PtCoB2 [P21/m, monoclinic] by DFT-PBEsol => mean distance d_avg of the 7 nearest atoms from the Pt site 2.329 Å